DFT results

[r2SCAN meta-GGA] Ag2Al2TeS3 in C2, self-trapped electron (remark: no self-trapped carrier was found): trapping energy = 0.00 eV
[r²SCAN+rVV10] C11H13ClN2O2 in P21, self-trapped hole: trapping energy = 0.27 eV, level above valence band = 0.59 eV, distortion energy = 0.32 eV
[r2SCAN meta-GGA] laurionite-type lead hydroxyiodide, self-localized electron: trapping energy = 0.04 eV, level below conduction band = 0.71 eV, distortion energy = 0.67 eV
[r2SCAN meta-GGA] orthorhombic cobalt phosphoselenide in Pbca, self-localized electron (remark: no self-trapped carrier was found): trapping energy = 0.00 eV